{"compound": "ArOs2O6", "space_group": "Fd-3m", "method": "r2SCAN+rVV10", "magnetic moment per atom [Bohr magnetons per atom]": 0.0}
{"compound": "RbLi6IrO6", "space_group": "No. 166", "method": "r²SCAN", "remark": "the magnetic order is undecided", "magnetic moment per atom [Bohr magnetons per atom]": 0.1}
{"compound": "NaRuF6", "space_group": "No. 216", "method": "r²SCAN", "magnetic moment per atom [Bohr magnetons per atom]": 0.0}
{"compound": "K2NiPdF6", "space_group": "No. 225", "method": "r2SCAN+U", "magnetic moment per atom [Bohr magnetons per atom]": 0.0}
{"compound": "CrB2O3F2", "space_group": "No. 36", "method": "r2SCAN+rVV10", "magnetic moment per atom [Bohr magnetons per atom]": 0.0}
{"compound": "GdScWO6", "space_group": "No. 13", "method": "r2SCAN+U", "magnetic moment per atom [Bohr magnetons per atom]": 0.0}
{"compound": "CoF4", "space_group": "No. 2", "method": "r2SCAN+U", "magnetic moment per atom [Bohr magnetons per atom]": 0.0}
{"compound": "K2CoFeTe3", "space_group": "No. 8", "method": "r²SCAN", "magnetic moment per atom [Bohr magnetons per atom]": 0.0}
{"compound": "Sr3BrF5", "space_group": "No. 63", "method": "PBE", "magnetic moment per atom [Bohr magnetons per atom]": 0.0}
{"compound": "CaCuZn2Al4", "space_group": "P4/mmm", "method": "r²SCAN", "magnetic moment per atom [Bohr magnetons per atom]": 0.0}
{"compound": "LuHg2", "space_group": "P6/mmm", "method": "r²SCAN", "magnetic moment per atom [Bohr magnetons per atom]": 0.0}
{"compound": "Tm2Ag5In", "space_group": "No. 166", "method": "PBE", "remark": "4f moments left out", "magnetic moment per atom [Bohr magnetons per atom]": 0.0}
{"compound": "MoOs2Ir", "space_group": "Cmcm", "method": "r²SCAN", "magnetic moment per atom [Bohr magnetons per atom]": 0.0}
{"compound": "La3Fe5O12", "space_group": "No. 146", "method": "r²SCAN", "magnetic moment per atom [Bohr magnetons per atom]": 0.2}
{"compound": "VO2(M1)", "space_group": "No. 14", "method": "r2SCANh", "magnetic moment per atom [Bohr magnetons per atom]": 0.0}
{"compound": "Cs7Rb(PF6)8", "space_group": "No. 148", "method": "r2SCAN0", "magnetic moment per atom [Bohr magnetons per atom]": 0.0}
{"compound": "LiNiSn", "space_group": "No. 194", "method": "r²SCAN", "magnetic moment per atom [Bohr magnetons per atom]": 0.0}
{"compound": "KSr2ScSe4", "space_group": "No. 13", "method": "r²SCAN", "magnetic moment per atom [Bohr magnetons per atom]": 0.0}
{"compound": "Mg7Ag", "space_group": "No. 229", "method": "r²SCAN", "magnetic moment per atom [Bohr magnetons per atom]": 0.0}
{"compound": "Sc6CoBi2", "space_group": "No. 189", "method": "PBEsol", "magnetic moment per atom [Bohr magnetons per atom]": 0.0}
{"compound": "MnCoB", "space_group": "Cmcm", "method": "r²SCAN", "magnetic moment per atom [Bohr magnetons per atom]": 1.5}
{"compound": "CaRh6As4", "space_group": "No. 187", "method": "PBE", "magnetic moment per atom [Bohr magnetons per atom]": 0.0}
{"compound": "ArW2Te4", "space_group": "No. 164", "method": "r2SCAN+rVV10", "magnetic moment per atom [Bohr magnetons per atom]": 0.0}
{"compound": "Sc5MnSi2", "space_group": "No. 63", "method": "PBE", "magnetic moment per atom [Bohr magnetons per atom]": 0.0}